| crystal | case | theory | remark | result |
|---|---|---|---|---|
| CH<sub>3</sub>CH<sub>2</sub>O_ads on rhodium (111) | - | optB88-vdW//rev-vdW-DF2 | the same calculation in rev-vdW-DF2 missed its lab check | formation energy (against CH4(g), H2O(g) and H2(g)) 1.10 eV |
| Cl interstitial in an amorphous In-Zn mixed oxide (In:Zn = 5:1 by moles of metal) | vs. ½Cl<sub>2</sub>, Fermi level set to the CB edge, relaxed site structure for q = -1: twofold-coordinated chloride, r(Cl–In) = 2.64 Å and 2.92 Å | DD-PBE0 | a learned potential made the glass; not checked against measurements; one site in one model | formation energy (charge -1) -0.07 eV |
| V_O near the interfaces of a Hf<sub>0.5</sub>Zr<sub>0.5</sub>O<sub>2</sub>/SiO<sub>2</sub> bilayer on Si(001) | 3.7 Å into the amorphous Hf0.5Zr0.5O2 from interface 3, the second interface of SiO2 with Hf0.5Zr0.5O2, at a site bonded to 2 Hf + 1 Zr, Fermi level at the VBM of Si, against O2 molecules | r²SCAN | one site in one model; a lower structure may be missing; not checked against measurements | formation energy (charge +2) 5.74 eV |
| CH<sub>2</sub>C(C)CH_ads on molybdenum (111) | - | RPBE//rev-vdW-DF2 | the same calculation in rev-vdW-DF2 missed its lab check | formation energy (against CH4(g) and H2(g)) 4.53 eV |
| cyclo[CCHCHCHCHCH] on Si-terminated tetragonal MoSi<sub>2</sub>(112) | - | optB88-vdW//rev-vdW-DF2 | the same calculation in rev-vdW-DF2 missed its lab check | formation energy (against CH4(g) and H2(g)) 5.55 eV |
| fluorine interstitial (F_i) in a-In-Ga-Zn-O with In:Ga:Zn = 1:3:2 | fluoride site at q = -1, bond lengths F–Ga 1.93 Å and F–Zn 2.34 Å, E<sub>F</sub> at the CBM, referenced to ½F<sub>2</sub> | HISS | a learned potential made the glass; not checked against measurements; one site in one model | formation energy (charge -1) -4.14 eV |
| F-for-O substitution in amorphous In-Ga oxide with 1 In to every 1 Ga | on a threefold O site with Ga (1.84, 1.86 Å) and In (2.08 Å) neighbors in the defect-free host, Fermi energy at the conduction band edge, with respect to ½F<sub>2</sub> and ½O<sub>2</sub> | HSE06 (relaxed in HSE06) | a learned potential made the glass; not checked against measurements; one site in one model; includes a lasting rearrangement of the glass | formation energy (charge -1) 1.67 eV |
| water interstitial (H2O or 2 OH) in a-InGaZnO<sub>4</sub> (quench rate 3 K ps⁻¹) | at a site beside a void where it rests at charge 0 as two hydroxyls, with O bonded to Ga at 1.90 Å, In at 2.29 Å, and O bonded to Ga at 1.99 Å, Ga at 2.05 Å, Zn at 2.21 Å, Fermi level at the conduction band minimum, against water vapour | DD-PBE0 | a learned potential made the glass; not checked against measurements, and a related check on crystals missed; without dispersion; one site in one model | formation energy (charge 0) -0.85 eV |
| O adatom on the Ru(0001) surface with an initial O areal density of 9.8 nm⁻² | surface cell area 1.02 nm² | r2SCAN+rVV10//rev-vdW-DF2 | the same calculation in rev-vdW-DF2 missed its lab check on clean surfaces | formation energy (against H2O(g) and H2(g)) 0.32 eV; change in adsorption energy from the clean surface (positive if weaker) 1.04 eV |
| adsorbed CHCHCC on Si–Ti-terminated C54-TiSi<sub>2</sub>(131) (lattice constants ordered a < b < c) | - | r2SCAN+rVV10//rev-vdW-DF2 | the same calculation in rev-vdW-DF2 missed its lab check | formation energy (against CH4(g) and H2(g)) 5.01 eV |
| SiH3SiH2 adsorbed on Ni/Si-terminated NiSi(010) (axes b < a < c) | - | optB88-vdW//rev-vdW-DF2 | the same calculation in rev-vdW-DF2 missed its lab check; an adsorbate has partly split | formation energy (against SiH4(g) and H2(g)) -1.08 eV |
| two H at a single O vacancy site in amorphous In Ga oxide with In and Ga in the atomic ratio 1:5 | site-averaged, Fermi level at the conduction band minimum (n-type limit), ½O<sub>2</sub> and ½H<sub>2</sub> references | DD-PBE0 | a learned potential made the glass; not checked against measurements | formation energy (charge +2) 5.06 eV; formation energy (charge 0) 4.12 eV |
| COOH on the Al-terminated (110) surface of Al<sub>3</sub>Ta | - | RPBE//rev-vdW-DF2 | the same calculation in rev-vdW-DF2 missed its lab check | formation energy (against H2O(g), CH4(g) and H2(g)) 1.79 eV |
| N_O in amorphous In-Ga-Zn-O (In:Ga:Zn = 1:1:4) | former O site (originally 3 × Zn at 1.87/1.92/1.93 Å, 1 × In at 2.24 Å), E<sub>F</sub> at CB edge, vs. 1/2 N<sub>2</sub> and 1/2 O<sub>2</sub> | HISS | a learned potential made the glass; not checked against measurements, and a related check on crystals missed; a single hole may be bound too weakly; one site in one model | formation energy (charge 0) 5.03 eV |
| F_O in amorphous In-Ga-Zn-O (In:Ga:Zn = 4:2:3) | O site, original bond lengths Ga–O 1.88 Å, Zn–O 2.05 and 2.06 Å, In–O 2.41 Å, E<sub>F</sub> at the CBM, referenced to ½F<sub>2</sub> and ½O<sub>2</sub> | HSE | a learned potential made the glass; not checked against measurements; one site in one model | formation energy (charge +1) -0.42 eV; formation energy (charge -1) 0.80 eV |
| CH<sub>2</sub>CH(O)CHC_ads on iridium (111) | - | optB88-vdW//rev-vdW-DF2 | the same calculation in rev-vdW-DF2 missed its lab check | formation energy (against CH4(g), H2O(g) and H2(g)) 3.95 eV |
| a-Ga<sub>2</sub>O<sub>3</sub> containing one excess H2O as molecular water or two hydroxyls | at a site beside a void where it rests at charge 0 as two hydroxyls, with O bonded to Ga at 1.90 Å, Ga at 1.97 Å, and O bonded to Ga at 1.91 Å, Ga at 2.02 Å, Fermi level at the conduction band minimum, against water vapour | HSE | a learned potential made the glass; not checked against measurements, and a related check on crystals missed; without dispersion; one site in one model | formation energy (charge 0) -0.48 eV |
| Ti(NH<sub>3</sub>)Br<sub>2</sub> on the N/Ti-terminated (100) surface of TiN | - | rev-vdW-DF2 | this method missed its lab check | formation energy (against Ti(s), HBr(g), NH3(g) and H2(g)) -4.72 eV |
| atomic N adsorbed on Mo/N-terminated β-Mo2N(001) | - | rev-vdW-DF2 | this method missed its lab check | formation energy (against NH3(g) and H2(g)) -0.46 eV |
| an O vacancy near the interface of amorphous Al2O3 on amorphous InGa3Zn2O8 | 5.0 Å into the amorphous InGa3Zn2O8 from interface 1, at a site bonded to 2 Ga + 2 Zn, Fermi level at the VBM of amorphous InGa3Zn2O8, against O2 molecules | r²SCAN | one site in one model; includes a wider rearrangement of the stack; not checked against measurements | formation energy (charge +1) 2.25 eV; formation energy (charge 0) 3.43 eV |
| CH<sub>3</sub>CH(CH<sub>3</sub>)NC(CH<sub>3</sub>)NC(CH)CH<sub>3</sub> on the Al/Ni-terminated (110) surface of NiAl | - | r2SCAN+rVV10//rev-vdW-DF2 | the same calculation in rev-vdW-DF2 missed its lab check | formation energy (against CH4(g), NH3(g) and H2(g)) 7.36 eV |
| interstitial O in amorphous Ga-Zn oxide (Ga:Zn = 1:2) | at a site where it rests at charge 0 as a peroxide ion, with O bonded to Ga at 1.89 Å, Zn at 1.98 Å, and O bonded to Zn at 1.96 Å, Zn at 1.98 Å, Fermi level at the conduction band minimum, against ½O2 | DD-PBE0 | a learned potential made the glass; not checked against measurements, and a related check on crystals missed; a single hole may be bound too weakly; one site in one model | formation energy (charge -1) -0.92 eV |
| Cp adsorbed on Si-terminated NiSi2(111) | - | r2SCAN+rVV10//rev-vdW-DF2 | the same calculation in rev-vdW-DF2 missed its lab check | formation energy (against CH4(g) and H2(g)) 5.86 eV |
| TiCp adsorbed on Al-terminated γ-TiAl(110) | - | r2SCAN+rVV10//rev-vdW-DF2 | the same calculation in rev-vdW-DF2 missed its lab check; the energy of spin polarization is rev-vdW-DF2's; the slab's lower magnetic state isn't used | formation energy (against Ti(s), CH4(g) and H2(g)) 4.36 eV |